Simulation summary

With rev-vdW-DF2//r2SCAN+rVV10, we obtain for the reaction N-HfCl3* + N2H4 → N-HfCl2(NHNH2)* + HCl (co-reactant's ligand exchange; following N-H* + HfCl4 → N-HfCl3* + HCl; the grafted Hf is bonded to one N and three NH2 of the surface) on β-Si3N4(0001) with 6.0 NH2 and 6.0 NH per nm² (1.50 nm² cell) (remark: r2SCAN+rVV10 missed its lab check on barriers; a higher saddle may lie on the way) a kinetic barrier, largest minimum-to-TS energy rise of 1.12 eV. Calculations on Mo replacing In in bixbyite In$_2$O$_3$ in Ia-3 (C2-symmetric In site, charge +2, 1 unpaired electron, no free-carrier scattering, 1e20 defects/cm³, 300 K, relaxation-time approximation) with r2SCAN + T-matrix and Boltzmann transport (remark: this method missed its lab check on dopants that give free carriers; the defect's scattering is probably a little low; leaves out scattering by the defect's spin or reorientation) yield a frequency below which phonons carry 50% of the heat of 1.4 THz and a phonon mean free path (MFP) at which cumulative κ reaches 50% of the total of 130 nm. With HSE06 hybrid DFT, we obtain for Cl replacing C complexed with a C antisite on the Si site in 4H-SiC in P6$_3$mc (4H polytype, charge +2, spin 1/2, on the hexagonal site of Si and the quasi-cubic site of C, about Cs symmetry, nucleus: Si with 4 C at 1.87 to 1.92 Å, 2.8 Å from the atom with the most spin, mean of 2 alike) (remark: the isotropic part lacks core polarization) a ²⁹Si HFC A$_{xx}$ (principal value of smallest magnitude) of -16.5 MHz, a middle principal silicon-29 HFC value by magnitude of -16.9 MHz and a silicon-29 hyperfine interaction along the principal axis of strongest coupling of -21.5 MHz. With binary-encounter-Bethe (BEB) theory on Hartree-Fock orbitals with an ωB97M-V threshold, we obtain for gaseous MnCp(CO)(CNMe) (name: carbonyl(cyclopentadienyl)(methyl isocyanide)manganese) (remark: not checked against measurements; a ground state's spin is unsure) a total electron impact ionisation cross-section at 50 eV of 21.1 Å², a total electron impact ionisation cross-section at 70 eV of 22.8 Å², a total electron impact ionisation cross-section at 100 eV of 22.7 Å², a total electron impact ionisation cross-section at 200 eV of 18.7 Å², a total electron impact ionisation cross-section at 500 eV of 11.4 Å² and a total electron impact ionisation cross-section at 1000 eV of 7.03 Å². With r2SCAN ΔSCF on r2SCAN+rVV10 geometries, we obtain for a surface O atom (bonded to 2 Ta, and to Hf of the adsorbate; 1.7 Å below the adsorbate-free surface's top heavy atom) beside the adsorbed product of the step O-Hf(NEtMe)3* + H2O → O-Hf(NEtMe)2(OH)* + HNEtMe (earlier: Hf(NEtMe)4 binds at O-H and loses NEtMe as HNEtMe) on amorphous Ta2O5 with 4.7 OH per nm² (coverage 0.79 per nm²) (remark: its lab check passed, but had no case like this; one small patch, and a learned potential made the glass; the surface is metastable, as it has a lower form; the product may have lower forms) an E$_B$(O 1s) (adsorbate-free surface E$_{vac}$ = 0, calibrated to one experimental line) of 535.13 eV, an E$_B$(O 1s) − E$_B$(substrate O 1s) of -0.11 eV, an O 1s BE shift from the substrate line (initial-state part only) of -0.23 eV and a final-state relaxation term in BE(O 1s) − BE(substrate O 1s) of 0.12 eV. Calculations on an extra O atom in amorphous Ta50N32O18 (mean over cells, without zero-point energy) with PBEsol on rescaled r2SCAN geometries (remark: not checked against measurements; the glass itself settled at a site, which makes this unsure; a most stable site has a host atom moved to another place, and a lower one may have been missed; the chain of hops may not join up in DFT; exchange with the host's own atoms wasn't searched, and may be easier; for H in metallic glasses such barriers are mostly above the measured ones; a learned potential made the glass) yield an activation barrier for diffusion of 2.60 eV. Calculations on an S atom (in F3S; bonded to 3 F, and to Ge of the surface) of reacted SF6 (split into F3S (on Ge), F (on Ge) and 2 × F (on Si)) on bare Si0.5Ge0.5(100), with buckled dimers (p(2×2)) (coverage 0.82 per nm²) with HSE06 ΔSCF on r2SCAN+rVV10 geometries (remark: its lab check passed, but had no case like this; one random arrangement of the alloy; other products may be lower; less sure, as electrons probably drifted into a level that the hole pulls down) yield an E$_B$(S 2p3/2) (adsorbate-free surface E$_{vac}$ = 0, calibrated to one experimental line) of 171.38 eV. Calculations on an O atom (bonded to 2 Ga and 1 Zn; to 2 Ga and 2 Zn without the defect; 2.67 Å from the defect) at interstitial H (charge -1; as a hydroxyl; nearest metals Zn at 2.5 Å, Zn at 2.6 Å, Ga at 2.7 Å, Zn at 2.7 Å and Ga at 2.7 Å) in non-crystalline Ga-Zn oxide of metal composition Ga:Zn = 1:2 with LAK on r2SCAN geometries (remark: such values missed their lab check; a learned potential made the glass; metals trap two of the electrons, and in HSE06 such forms are almost never as stable as charge +1; includes a lasting rearrangement of the glass) yield a NQCC C_Q for ¹⁷O of -4.36 MHz. Calculations on the metathesis reaction In(CH$_3$)$_3$ + TiCl$_4$ → In(CH$_3$)$_2$Cl + Ti(CH$_3$)Cl$_3$ in the gas phase with transition-state theory with Eckart tunneling on ωB97M-V//ωB97X-D3(BJ) (remark: not checked against measurements; part of the path wasn't followed, so the barrier may be higher; overstated, as the saddle lies below the reactants) yield a log10 of the reaction efficiency k/k$_{coll}$ at 100 °C in the high-pressure limit of -6.6, a log10 of the reaction efficiency k/k$_{coll}$ at 200 °C in the high-pressure limit of -6.5, a log10 of the reaction efficiency k/k$_{coll}$ at 300 °C in the high-pressure limit of -6.3 and a log10 of the reaction efficiency k/k$_{coll}$ at 400 °C in the high-pressure limit of -6.2. With HSE06 on r2SCAN geometries, we obtain for an O atom (bonded to 2 In and 1 Ga; 3.39 Å from the defect) at an O vacancy holding two H (charge +2; as one H on metal and a hydroxyl; the missing O was bonded to 1 In, 1 Ga and 1 Zn; nearest metals Ga at 1.7 Å, In at 2.3 Å, Zn at 2.4 Å, In at 3.3 Å and Zn at 3.4 Å) in amorphous indium gallium zinc oxide with an atomic ratio of In:Ga:Zn = 2:1:2 (remark: such values missed their lab check; a learned potential made the glass) a NQCC C_Q for ¹⁷O of 4.96 MHz. Calculations on an O atom (neighbours In at 2.12 Å (which has 5 O), In at 2.19 Å (4 O), In at 2.33 Å (5 O), Zn at 2.37 Å (4 O); 2.43 Å from the defect) at an O vacancy (charge +2; the missing O was bonded to 3 In; nearest metals In at 2.3 Å, In at 2.5 Å, In at 2.8 Å, In at 3.2 Å and In at 3.2 Å) in non-crystalline In-Zn oxide of metal composition In:Zn = 5:1 (1 eV broadening, energy scale calibrated to ZnO's measured peak) with r2SCAN with half a core hole (remark: not checked against measurements; a learned potential made the glass) yield an O K-edge absorption cross section at the 1st of 2 peaks of 1.27 Mb and a maximum cross-section σ$_{max}$ of O K-edge absorption peak 2 of 2 of 0.48 Mb. Calculations on the reaction O-Fe(acac)2* + H2O → O-Fe(OH)(acac)* + Hacac (co-reactant's ligand exchange; following O-H* + Fe(acac)3 → O-Fe(acac)2* + Hacac; the grafted Fe is bonded to one O of the surface) on α-cristobalite SiO2(101) with 4.9 single silanols per nm² (1.63 nm² cell) with transition-state theory on rev-vdW-DF2//r2SCAN+rVV10 (remark: r2SCAN+rVV10 missed its lab check on barriers; a higher saddle may lie on the way; a lower path may exist; the products lie above the transition state) yield a log10 of the surface reaction rate constant in s⁻¹, starting from the adsorbed state, at 300 °C of 5.8 and a log10 of the surface reaction rate constant in s⁻¹, starting from the adsorbed state, at 400 °C of 6.8. With HSE06 hybrid DFT, we obtain for Sn on Zn's site in zinc-blende ZnSe in F-43m (net spin 0 μB at charge +2 and 1 μB at charge +1) (remark: from an extrapolated curve; such barriers missed their lab check, and real ones can be far lower) a classical barrier for electron capture at charge state +2 (configuration-coordinate diagram) of 0.26 eV. Calculations on the reactant complex of the gas-phase oxygen transfer RhCl(PF3)2 + N2O → RhOCl(PF3)2 + N2 (singlet) with PBE0-D3(BJ)//ωB97X-D3(BJ) (remark: not checked against measurements) yield an enthalpy relative to the separated reactants at 298 K of -46.0 kJ/mol. Calculations on a 4-atom In cluster on the bare NiAl(110) surface (lowest heaped or upright form) with r2SCAN+rVV10 yield a smallest In-In separation within the cluster of 3.05 Å, a minimum distance to surface Ni atoms of 2.53 Å, a total Bader charge of the cluster of 0.62 e, a cluster-projected net spin moment, Hirshfeld scheme of 0.0 Bohr magnetons and a cluster–support adhesion energy, E$_{adh}$ (gas-phase cluster fixed in the adsorbed geometry as reference, positive for binding) of 6.66 eV. Calculations on Ag at an interstitial site in CaF$_2$ in Fm-3m (in the lowest form on its migration path) with r2SCAN meta-GGA (remark: the supercell may bias an open shell's anisotropy; not checked against measurements) yield a diagonal component of the isotropic elastic dipole tensor, P$_{11}$ = P$_{22}$ = P$_{33}$ (charge state 0, positive for lattice expansion) of 13.7 eV. Calculations on Al(CH$_3$)$_2$Cl$_2$/D0_23-ZrAl$_3$(110) (Al-terminated) with rev-vdW-DF2 yield a net Bader charge of the adsorbate of -0.94 e, a work function change upon adsorption at one adsorbate per 1.47 nm² of 0.17 eV and a maximum harmonic vibrational wavenumber of the adsorbate of 3013 cm^-1. With HSE06 hybrid DFT, we obtain for interstitial O near the interface of HfO$_2$/SiO$_2$ on Si(110) (1.6 Å into the amorphous HfO2 from interface 3, the second interface of SiO2 with HfO2, bonded to 2 Hf + 1 O at charge 0, bonded to 3 Hf at charge -2) (remark: one site in one model; its depth differs with its charge; this method missed its lab check) an isotropic hyperfine coupling constant A$_{iso}$ of the 17O nucleus with the most spin density, charge state -1 of -47.3 MHz. With HSE06-D3(BJ)//r2SCAN+rVV10, we obtain for the reaction Cu* + HfCl4(g) → [1 Hf in Cu's place, with 3 Cl adsorbed]* + CuCl(g) at a top Cu atom (originally bonded to 1 O) on unpassivated Cu$_2$O(111) surface (1.24 nm² cell) (remark: not checked against measurements; a state may be metastable) a ΔE$_{conv}$ of -2.11 eV. With r2SCAN+rVV10, we obtain for a freestanding (0001)-oriented film of wurtzite GaN (P63mc, 7 cation layers thick) (2×2 cell, with 3 × (OH⁻ added on the positive face and H⁺ added on the negative face), doped with 1 Al for Ga per 35 Å² cell, dopants in the outermost cation layer at the polarization's positive face) (remark: not checked against measurements; sensitive to the arrangement of H; the k-mesh can miss a band edge) an ionization energy (IE) of the surface toward which the polarization points of 5.09 eV, an ionisation energy at the polarisation's negative face of 4.19 eV, an electron affinity of the positive polar surface of 2.83 eV, an electron affinity χ of the negatively poled surface of 1.93 eV and a calculated bandgap (counting any surface states) of 2.3 eV. Calculations on an O atom (neighbours Ga at 1.85 Å (which has 4 O), Zn at 1.90 Å (4 O), In at 2.17 Å (6 O)) in amorphous indium gallium zinc oxide with an atomic ratio of In:Ga:Zn = 3:2:1 (defect-free, quenched sample 4, 1 eV broadening, energy scale calibrated to ZnO's measured peak) with r2SCAN with a full core hole (remark: such values missed their lab check; a learned potential made the glass) yield an onset energy of the oxygen K-edge NEXAFS spectrum at the 0.25 Mb level of 531.88 eV, a centroid energy of the O K-edge absorption spectrum between 528 and 548 eV of 538.62 eV, an O K-edge XANES peak energy (peak 1 of 2) of 533.3 eV and an O K-edge absorption peak energy (2nd of 2 peaks) of 537.3 eV. Calculations on the aqueous cleavage of the Si-Si bond of SiHF-Si on an edge of a ten-atom cage cut from silicon and capped with H, as on a (100) face (a cluster model of silicon) by water (helped by NH3) (3 further explicit waters, etchant at 1 mol/L, associative path) with ωB97M-V/SMD//B3LYP-D4 (remark: this method missed its lab check) yield a gas-phase electronic energy component of the Gibbs free energy of activation at 25 °C of -25.4 kJ/mol, a continuum solvation contribution to the Gibbs energy of activation at 25 °C of -8.6 kJ/mol, a zero-point correction to the Gibbs free energy barrier at 25 °C of 2.7 kJ/mol, a ΔH‡_thermal (25 °C, excl. ZPE) of -1.0 kJ/mol and a −TΔS‡ at 25 °C of 58.9 kJ/mol. With r2SCAN+rVV10, we obtain for the band of the bend of OH bonded to Ga and In (the highest in wavenumber of 4 such; one mode per cell) at the reacting site after the step O-H* + O-WF5* → (O)2WF4* + HF (earlier: WF6 binds at O-H and loses F as HF) on InGaZnO$_4$ (amorphous, surface OH: 6.9 nm⁻²) (1.2 nm² cell) (remark: such values missed their lab check in r2SCAN+rVV10; one small patch, and a learned potential made the glass; the product may have lower forms) a ν̃_harm of 1132 cm^-1 and a harmonic frequency ω of the deuterated analog (D for H) of 828 cm^-1. With optB86b-vdW on r2SCAN geometries, we obtain for Bi migration by the vacancy mechanism in TaC in Fm-3m (on C's site, paired with a vacancy of C, rich limits set by the pure elements or spontaneous vacancies, ignoring other compounds) (remark: the same calculation in r2SCAN missed its lab check; may not be converged with the cell's size; diffusion in real samples may be far faster) a Q with thermal equilibrium vacancies (Ta-rich limit) of 3.48 eV and a Q with thermal equilibrium vacancies (C-rich limit) of 4.07 eV.